DFT results

PET-OMAD-S (machine-learned potential) predicts that neutral platinum on the palladium site (Pt_Pd) in ScPtPd2 in P4/mmm, tetragonal (32-atom cell, chemical potentials of the pure elements) has a ΔEf of -0.26 eV.
r²SCAN+rVV10 predicts that a neutral lead monovacancy (V_Pb) (site 3 of 4) in Pb4Sn3S7 in Imm2, orthorhombic (28-atom cell, chemical potentials of the pure elements) has a ΔEf of 1.46 eV.
PBEsol gives a neutral Cu-on-Ge antisite in Cu2GeSTe2 in Cm (30-atom cell, from the pure elements) a ΔEf of 0.31 eV.
rVV10 predicts that a neutral gallium monovacancy (V_Ga) in ordered MgIn0.5Ga0.5 in P4/mmm, tetragonal (32-atom cell, chemical potentials of the pure elements) has a ΔEf of 0.64 eV.
WC gives a neutral copper monovacancy (V_Cu) in TiRhCu2 in P4/mmm, tetragonal (32-atom cell, chemical potentials of the pure elements) (remark: doubtful: it includes the strain energy of another functional's geometry) a ΔEf of 1.30 eV.
BEEF-vdW gives a neutral As vacancy in Sc2AsSe in P4/mmm (32-atom cell, from the pure elements) (remark: doubtful: it includes the strain energy of another functional's geometry) a ΔEf of 3.20 eV.
vdW-DF3-opt1 gives a neutral lanthanum monovacancy (V_La) in LaYBi in P4/nmm, tetragonal (24-atom cell, chemical potentials of the pure elements) (remark: doubtful: it includes the strain energy of another functional's geometry) a ΔEf of 2.63 eV.
r2SCAN predicts that neutral chlorine on the phosphorus site (Cl_P) in Ba2TlPCl2 in P-6m2, hexagonal (24-atom cell, chemical potentials of the pure elements) has a ΔEf of -3.16 eV.
r²SCAN-L gives neutral silicon on the iridium site (Si_Ir) in SrIr2Si2 in I4/mmm, tetragonal (45-atom cell, chemical potentials of the pure elements) (remark: doubtful: it includes the strain energy of another functional's geometry) a ΔEf of 2.92 eV.
AM05 gives neutral tin on the platinum site (Sn_Pt) (12-fold site) in Pt5AlSn in P4/mmm, tetragonal (28-atom cell, chemical potentials of the pure elements) (remark: doubtful: it includes the strain energy of another functional's geometry) a ΔEf of -0.14 eV.
PBEsol gives a neutral indium monovacancy (V_In) (site 2 of 4) in ordered In0.875Al0.125Sb in Amm2, orthorhombic (32-atom cell, chemical potentials of the pure elements) a ΔEf of 2.09 eV.
r2SCAN gives a neutral phosphorus monovacancy (V_P) (site 1 of 7) in Ta3W2Mo2P7 in P3m1, trigonal (42-atom cell, chemical potentials of the pure elements) a ΔEf of 3.44 eV.